tetragonal AgAlSiSe4 in #82, P(Si) defect, defect formation energy minimized over growth conditions; r2SCAN+rVV10 with HSE06 band edges; formation energy with the Fermi level at midgap 1.20 eV
monoclinic BiSbTe3 in #10, V(Bi) defect, defect formation energy minimized over growth conditions; r2SCAN+rVV10 with HSE06 band edges (remark: further charges may be stable); energy of formation for net charge +1 with the electron chemical potential at the VBM 0.95 eV; energy of formation for net charge -3 with the electron chemical potential at the VBM 1.24 eV
Mn2CrSbO6 in P21/c, (001) surface, ending in half a plane of Mn2O2 over 2 O; r2SCAN+U; Δz of surface Mn (positive away from the slab center) -0.21 angstrom; Δz of surface O (positive away from the slab center) -0.02 angstrom
Hf4N in Pm-3m, (110) surface, ending in half a plane of Hf over Hf2N; DFT-r2SCAN; work function Φ 3.54 eV
MgZn7O8 in P3m1, O migration by the interstitial mechanism, path: the easiest; r2SCAN on a learned potential's paths; migration barrier 1.20 eV
monoclinic MgCo2(PO4)2 in #14, (010) surface plane, terminated by CoO (out of CoO2), with PO, O (out of CoO2) and O beneath; r2SCAN+U; Δz of surface Co (positive away from the slab center) -0.33 angstrom; Δz of surface O (positive away from the slab center) -0.01 angstrom
monoclinic ordered AgAlSe0.5S1.5 in #5, Si(Al) defect, defect formation energy minimized over growth conditions; r2SCAN with HSE06 band edges; formation energy with the Fermi level at midgap 0.58 eV
monoclinic Ba2SnF8 in #12, (20-1) surface plane, F-terminated, with F and Ba beneath; DFT-r2SCAN; γ_surf 0.35 J/m²
tetragonal Sc2PdCu in #123, (001) surface plane, Sc-terminated, with Pd beneath; DFT-r2SCAN; work function Φ 3.44 eV
Ba3N2 in P-3m1; r2SCAN+rVV10; layer thickness z_max − z_min from atomic coordinates 6.19 angstrom; single-layer strain on separation from the parent crystal 0.0 %; repeat distance per layer in the bulk 10.67 angstrom; closest atomic contact between neighboring layers 5.02 angstrom
scheelite-type LuVO4 in #88, (101) surface plane, Lu-terminated, with O beneath, from the bulk band edges; DFT-HSE06; valence band maximum below the vacuum level 7.05 eV
AgRh(SO4)2 in C2/m, (110) surface, ending in half a plane of O over S, half a plane of O and 2 O; DFT-r2SCAN; γ_surf 0.85 J/m²
monoclinic ordered Hg0.5Cd0.5Te in #8, (31-3) surface plane, HgCdTe2-terminated, with HgCdTe2 beneath; r2SCAN+rVV10; surface energy averaged over both terminations 0.28 J/m²; half the trace of the mean surface stress tensor (tensile positive) 0.3 N/m
tetragonal Nb3Te2 in #139; r2SCAN+rVV10; layer exfoliation energy 29.2 meV/Å²; energy per atom required to isolate a layer from the bulk 72 meV per atom; single-layer electronic density of states at the Fermi energy 0.53 per eV per atom; monolayer work function 3.90 eV; layer thickness z_max − z_min from atomic coordinates 5.97 angstrom
rhombohedral Bi6SeO12 in #148, (11-20) surface plane, Bi-terminated, with O and BiO beneath, from the bulk band edges; DFT-HSE06; electron affinity χ 2.33 eV
Al8SbAs7 in F-43m, neutral Sb vacancy, Sb-rich; DFT-r2SCAN; ΔE_f 3.59 eV